First-principles data

r²SCAN predicts that Zr6PtSb2 (space group P-62m) (+3.6% biaxial strain in the (11-20) plane) has a strain normal to the (11-20) plane of -2.935 %.
LDA+SOC predicts that BaCo2F6 (space group P-31m) has a largest spin moment on one atom of 2.640 μB and a largest orbital moment on one atom, in size of 0.510 μB.
PET-MAD-S 1.6 (machine-learned potential) gives ordered In0.75Ga0.25P0.75As0.25 (space group Amm2) a volume of 25.0 Å³ per atom.
HSEsol predicts that Sc2InAl2N5 (space group I4mm) has a volume of 10.3 Å³ per atom.